With PBEsol+D3(BJ), we obtain for Al2PAs (P1) a calculated band gap of 1.28 eV.
With PBEsol, we obtain for Zr2HfGeS8 (#21) an electron effective mass of 0.45 m_0.
Calculations on V5S4 (vanadium sulfide) (#87) ([001] axis strained uniaxially by +1%) with MS-B86bl yield a D(E) averaged from about 0.2 eV below to about 0.2 eV above EF of 0.621 states/eV per atom.
Calculations on intermetallic NiIn4 (#139) with r2SCAN yield a mean atomic volume of 21.7 Å³/atom.